First-principles data

DFT (PBE) gives a (010)-oriented orthorhombic Ba2Ge surface (Pnma) (8.2 Å film) a surface energy γ of 0.44 J m-2.
DFT (LDA) gives a Ga_Ge center (site 4 of 4) in trigonal Ge4Si5Sn3 (P3m1) (1 in 12) a calculated HOMO-LUMO energy gap ΔEHL of 0.000 eV.
DFT (r2SCAN) predicts that In4Al4As3PSb4 (R3m) (remark: doubtful: it includes the strain energy of another functional's geometry) has a mixing energy relative to InAlAsSb and InAlPSb in the R3m structure of 1.056 meV atom⁻¹.
DFT (PBE) gives a Si_Al center in cubic ordered Al0.25Ga0.75P (P-43m) (1 in 4) (remark: doubtful: it includes the strain energy of another functional's geometry) a substitutional energy of 1.93 eV.
DFT (PBE) predicts that orthorhombic NbO4Ti (F222) has a net magnetic moment μ of 0.10 μ_B/atom.
RPBE predicts that a (110)-oriented orthorhombic SSeZr surface (Imma) (5.3 Å film) (remark: doubtful: it includes the strain energy of another functional's geometry) has a surface energy γ of 0.33 J m-2.
MACE-MPA-0 (machine-learned potential) predicts that a (101)-oriented tetragonal CuRh2 surface (I4/mcm) (3.7 Å film) has a surface energy γ of 1.41 J m-2.
DFT (PBE) predicts that a neutral Cd_i center in trigonal Cd2S3SeZn2 (P3m1) (32-atom cell, from the pure elements) (remark: doubtful: it includes the strain energy of another functional's geometry) has a formation enthalpy of 2.71 eV.
DFT (PBEsol) predicts that orthorhombic ordered TlCl0.5I0.5 (Amm2) (remark: doubtful: it includes the strain energy of another functional's geometry) has a formation energy from the elements of -0.81 eV per atom.
DFT (PBE) predicts that orthorhombic ordered Ge0.7Sn0.3 (Imm2) has a formation energy from the elements of 0.05 eV per atom.
PBE+D3(BJ) predicts that rhombohedral ordered GaTe0.5Se0.5 (R3m) has an a-axis length of 3.938 Å, a unit cell dimension c of 24.31 Å, a volumetric mass density of 5.281 g/cm3, a ⟨dNN⟩ of 2.512 Å and an average spacing between neighboring layers of 8.102 Å.
DFT (PBE) predicts that SnSi4C5 (R3m) has an a-axis length of 3.194 Å and a unit cell dimension c of 39.41 Å.
DFT (r2SCAN) gives orthorhombic HfN3Zr2 (Immm) a density of electronic states g(E) within roughly 0.4 eV on either side of the Fermi level of 0.308 states/eV per atom.
DFT (PBE) gives trigonal MoNbS4 (P-3m1) (remark: doubtful) a density of electronic states g(E) within roughly 0.4 eV on either side of the Fermi level of 0.351 states/eV per atom.
DFT (PBEsol) predicts that tetragonal AlN4TiY2 (P-42m) has a volumetric mass density of 4.512 g/cm3, a ⟨dNN⟩ of 2.036 Å, an a-axis length of 4.850 Å, a unit cell dimension c of 4.830 Å, an average distance between Y and its 4 nearest neighbours of 2.243 Å and an average distance between Ti and its 4 nearest neighbours of 1.973 Å.
DFT (PBE) predicts that the (10-10) surface of delafossite InCuO2 (R-3m) (3.9 Å film) has a surface energy γ of 1.17 J m-2.
DFT (LDA) predicts that a Pb_Ga center in rhombohedral GaInO6Sc2 (R3) (1 in 4) has a calculated widest gap in the density of states around EF of 1.489 eV and a calculated HOMO-LUMO energy gap ΔEHL of 0.138 eV.
hybrid DFT (HSE06) predicts that a (010)-oriented monoclinic ordered Hf0.5Ti0.5O2 surface (Pc) (5.3 Å film) has a conduction band minimum below the vacuum level of 3.65 eV.
DFT (LDA) gives an isolated sheet of alpha-titanous chloride (1 layer) a net magnetic moment μ of 0.25 μ_B/atom.
DFT (LDA) gives a (010)-oriented monoclinic C3Cd2MgN6 surface (C2/m) (10.3 Å film) an ionisation energy of 5.34 eV.
DFT (PBE) gives a (11-20)-oriented rhombohedral AlBN2 surface (R3m) (7.2 Å film) a conduction band minimum below the vacuum level of 3.03 eV.
hybrid DFT (HSE06) gives monoclinic Al2BiIn2P3 (Pm) a calculated widest gap in the density of states around EF of 0.818 eV and a calculated HOMO-LUMO energy gap ΔEHL of 0.818 eV.
LAK predicts that a sheet of Mg2Fe2Cl2I5Br (remark: doubtful: it includes the strain energy of another functional's geometry) has a formation energy from the elements of -1.13 eV per atom.
DFT (PBEsol) gives rhombohedral CoCs2F6Na (R-3m) a V/N of 16.8 Å^3/atom.
PBE+D3(BJ) gives an isolated sheet of monoclinic HfSSe (Cm) (1 layer) a conduction band minimum below the vacuum level of 5.03 eV.
rev-vdW-DF2 gives CdI2-type anhydrous magnesium chloride an elastic stiffness c44 of 5.49 GPa and a ν (Hill average) of 0.259.
DFT (PBEsol) predicts that tetragonal AlCdGaTe4 (I-4) has a B0 of 30 GPa.
DFT (PBEsol) predicts that the (001) surface of HfOS (P213) (8.4 Å film) has a surface energy γ of 1.59 J m-2.
DFT (PBE) gives a (110)-oriented cubic GaLi2Pt surface (F-43m) (6.3 Å film) a WF of 3.68 eV.
HSE06@PBE predicts that the (10-10) surface of wurtzite ZnS (P63mc) (9.8 Å film) has an ionisation energy of 6.77 eV. In the lab, ZnS (phase not stated) shows an ionisation energy of 7.5 eV (photothreshold).
DFT (LDA) predicts that P substituting for O (next to 1 Ir) in Ba2IrO4 (I4/mmm) (1 in 20) has an a-axis length of 3.963 Å, a unit cell dimension c of 13.35 Å, a mean distance between the dopant and the closest atom of 2.214 Å and a relative change in volume per atom of 3.154 %.
DFT (PBEsol) gives Hf substituting for Ti in ZrTiN2 (P4/mmm) (1 in 8) an a-axis length of 3.130 Å, a unit cell dimension c of 4.420 Å, an average distance from the impurity site to the 6 nearest atoms of 2.226 Å and a relative change in volume per atom of 1.119 %.